First-principles data

crystal & space group & case & theory & remark & result & experiment \\
\hline
S1 Sb2 Te2 & - & free-standing 2D crystal & PBE0@PBE & - & calculated smallest direct gap 2.054 eV & - \\
I6 Pb1 Si1 & C2, monoclinic & - & MACE-MPA-0+D3(BJ) (machine-learned potential) & - & volume 39.0 Å³/atom & - \\
NaLiTa2O6 & R3 & - & GGA-PBEsol & - & mean electron mass 2.48 m_e & - \\
Ag3 Au3 Sn2 & P-6m2, hexagonal & - & optB86b-vdW & doubtful: it includes the strain energy of another functional's geometry & energy of formation -0.07 eV/atom & - \\
O2 Ti1 & P3221, trigonal & +2.4% isotropic strain within the (11-20) plane & PBEsol+U & doubtful & mean electron mass 1.28 m_e & unstrained O2 Ti1 (anatase, I41/amd): electron mass = 1 m_e (smallest effective mass, slightly oxygen-deficient) \\
ordered Mg0.5Zn0.5Ga2O4 & F-43m, cubic & fixed MgZnAl4O8 cell & PBE+U & - & calculated smallest direct gap 3.658 eV & unstrained Mg0.5Zn0.5Ga2O4 (alloy, spinel, Fd-3m): optical gap = 4.75 eV (single crystal, pseudo-direct, optical absorption) \\
Al2 Cd1 & I4/mmm, tetragonal & - & PBE+D3(BJ) & doubtful & density of states within about 0.2 eV of the Fermi level 0.367 states/eV per atom & - \\
Si4 Ta1 Ti1 Zr2 & Pmm2, orthorhombic & - & LDA & - & volume 16.1 Å³/atom & - \\
TiNb2MoCo8 & P-4m2 & - & r²SCAN & doubtful & density of states within about 0.4 eV of the Fermi level 1.081 states/eV per atom; spin polarisation near the Fermi level -18.63 %; largest spin moment on one atom 1.761 μB & - \\
NiAs-type NiSb & - & +1.5% isotropic strain within the (0001) plane & GGA-PBE & - & density of states within about 0.2 eV of the Fermi level 0.617 states/eV per atom; mean Fermi velocity 5.903 10⁵ m/s; energy relative to the unstrained cell 4.713 meV/atom; mean in-plane stress, positive in tension 2.659 GPa & - \\
Ga2 Se2 Te1 & R3m, rhombohedral & - & SevenNet-l3i5 (machine-learned potential) & doubtful: it includes the strain energy of another functional's geometry & energy of formation -0.33 eV/atom & - \\
Al2 Mg3 N4 & C2/c, monoclinic & - & GLLB-SC & - & mean electron mass 0.30 m_e & - \\
Cr1 Mo2 N6 Ti3 & P-6, hexagonal & +1.5% isotropic strain within the (0001) plane & GGA-PBEsol & - & lattice constant a 5.075 Å; lattice constant c 5.495 Å; density 6.389 g/cm³; mean distance to the nearest neighbour 2.006 Å; shortest distance from Cr to its first shell of neighbours 2.054 Å; longest distance from Cr to its first shell of neighbours 2.054 Å & - \\
Fe2Co2PtNi & P4mm & +3.6% biaxial strain in the (001) plane, other dimensions held & GGA-PBEsol & doubtful: the k-mesh, or the interpolation on it, may be too coarse & density of states within about 0.2 eV of the Fermi level 0.776 states/eV per atom; spin polarisation near the Fermi level -58.35 % & - \\
ordered Ni2Si0.5Ge0.5 & P-6m2, hexagonal & - & MACE-MPA-0 (machine-learned potential) & - & volume 11.4 Å³/atom & - \\
Ag5 F13 Ti2 & C2/m, monoclinic & +0.5% isotropic strain within the (001) plane & PET-MAD-S 1.6 (machine-learned potential) & - & energy relative to the unstrained cell 0.165 meV/atom; mean in-plane stress, positive in tension 0.392 GPa & - \\
Al1 Nb1 O4 & P2/c, monoclinic & - & WC & - & calculated smallest direct gap 3.273 eV & - \\
Cu2ClI & P3m1 & - & GGA-PBEsol & - & lowest optical phonon at the zone centre (negative if imaginary) 27.74 cm⁻¹ & - \\
Mg2GeHfO6 & R3 & - & SevenNet-0+D3(BJ) (machine-learned potential) & - & shear modulus (Hill average) 76.47 GPa; Young's modulus (Hill average) 196.6 GPa; elastic constant C11 291.5 GPa; elastic constant C12 131.3 GPa; elastic constant C13 85.44 GPa; elastic constant C33 216.9 GPa & - \\
Sn3GeO4 & Cm & - & rev-vdW-DF2 & - & energy of formation -1.39 eV/atom & - \\
Al1 As1 Mg10 & Amm2, orthorhombic & - & PBE+D3(BJ) & - & density of states within about 0.4 eV of the Fermi level 0.389 states/eV per atom & - \\
tetragonal BaTiO3 & P4mm, tetragonal & - & GW (G0W0 from LDA) & - & calculated smallest direct gap 3.813 eV & smallest direct gap = 3.05 eV (tetragonal, single crystal, 298 K, from k^2 extrapolation, optical absorption edge) \\
InGa2Al3N6 & P31m & - & r²SCAN & - & lattice constant a 5.545 Å; lattice constant c 5.188 Å; density 5.039 g/cm³; mean distance to the nearest neighbour 1.921 Å & - \\
Li1 N1 O1 Sn1 & Pca21, orthorhombic & - & MACE-MPA-0 (machine-learned potential) & - & lowest optical phonon at the zone centre (negative if imaginary) 94.99 cm⁻¹ & - \\
Bi1 K2 Nb1 O6 & P4/mmm, tetragonal & - & SevenNet-0 (machine-learned potential) & - & shear modulus (Hill average) 78.56 GPa; Young's modulus (Hill average) 189.9 GPa; elastic constant C11 260.3 GPa; elastic constant C12 36.42 GPa; elastic constant C13 33.82 GPa; elastic constant C33 250.1 GPa & - \\
WMoSe3Te & P3m1 & - & PBE+D3(BJ) & - & volume 20.8 Å³/atom & - \\
Re1 W3 & Immm, orthorhombic & uniaxial strain ∥ [001]: +4.5%, transverse dimensions constant & MACE-MPA-0 (machine-learned potential) & without LO-TO splitting & top optical phonon 154 cm-1 & - \\
Fe1 Na1 O6 Y2 & R-3, rhombohedral & - & r²SCAN & - & density 5.034 g/cm³; mean distance to the nearest neighbour 1.962 Å; lattice constant a 5.601 Å; lattice constant c 12.85 Å; mean distance from the Y site to its 3 nearest neighbours 2.232 Å & - \\
B1 In1 P2 & R3m, rhombohedral & - & PBE+D3(BJ) & doubtful: it includes the strain energy of another functional's geometry & energy of formation 0.15 eV/atom & - \\
Al1 As2 B1 & R3m, rhombohedral & - & LDA & - & volume 17.8 Å³/atom & - \\
Pd3 Rb2 Te4 & Fddd, orthorhombic & - & HSE & - & calculated smallest direct gap 1.180 eV & - \\
Cs1 Cu1 O1 & I4/mmm, tetragonal & - & r²SCAN & - & mean electron mass 0.39 m_e & - \\